With WC, we obtain for a (001)-oriented surface of monoclinic Ti₂Nb₂C₃ (titanium niobium carbide) [No. 12] (film thickness 5.3 Å) a work function of 3.53 eV.
Calculations on the (101) surface of V5RhPt4 [P4/mmm] (10.6 Å film) with DFT-PBEsol yield a work function of 4.56 eV.
Calculations on the (10-11) surface of FeRh4Si2 [R-3m] (3.5 Å film) with vdW-DF-C09 yield a work function of 4.39 eV.
Calculations on rhombohedral intermetallic Sc₂Zr₃Zn₂(112̄0) [No. 160] (film thickness 11.9 Å) with BEEF-vdW yield a work function of 3.92 eV.
With hybrid DFT (HSE06), we obtain for a (100)-oriented film of intermetallic RuRh₈ (roughly 8 Å in thickness, corresponding to a {110} face of the cubic parent) a work function of 4.26 eV.
With hybrid DFT (HSE06), we obtain for a (101̄0)-oriented film of intermetallic FePt₂ (around 13 angstroms thick, outermost iron swapped out for chromium) a work function of 4.98 eV.
Calculations on triclinic intermetallic Mn₂Fe₅(010) [No. 2] (film thickness 10.6 Å) with HSE12s yield a work function of 3.60 eV.
Calculations on monoclinic intermetallic Mn₂Fe(110) [No. 12] (film thickness 11.7 Å) with SOGGA (remark: doubtful) yield a work function of 4.09 eV.